DFT results

Compound, Case, Method, Remark, Result
melt-quenched amorphous Ta2O5, "point defect Se_Ta, mean over sites, Fermi level at the valence band's top, against trigonal Se and bcc Ta", r²SCAN, the same calculation in HSE06 failed its lab check; a learned potential made the glass, ΔEf (charge state +1) 7.87 eV; ΔEf (charge state 0) 9.71 eV; ΔEf (charge state -1) 10.41 eV
melt-quenched amorphous Si2N2O, "point defect Te_Si, mean over defect sites, Fermi level at the valence band maximum, referenced to elemental Si and trigonal Te", r²SCAN, the same calculation in HSE06 failed its lab check in oxides; a learned potential made the glass, ΔEf (charge state +2) 6.84 eV; ΔEf (charge state +1) 6.11 eV; ΔEf (charge state 0) 5.96 eV; ΔEf (charge state -1) 8.36 eV
melt-quenched amorphous Al2HfO5, "point defect Mo_Al, averaged over sites, EF = E_VBM, chemical potentials from bcc Mo and fcc Al", r²SCAN, the same calculation in HSE06 failed its lab check; a learned potential made the glass, ΔEf (charge state +3) 0.11 eV; ΔEf (charge state +2) 1.08 eV; ΔEf (charge state +1) 2.87 eV; ΔEf (charge state 0) 5.51 eV; ΔEf (charge state -1) 8.94 eV
amorphous CaMgSi2O6, "Ti on Mg's site, mean over sites, Fermi level at the valence band's top, against ω-Ti and hcp Mg", r²SCAN, the same calculation in HSE06 failed its lab check; a learned potential made the glass, ΔEf (charge state +2) -3.86 eV; ΔEf (charge state +1) -1.78 eV; ΔEf (charge state 0) 1.83 eV; ΔEf (charge state -1) 6.07 eV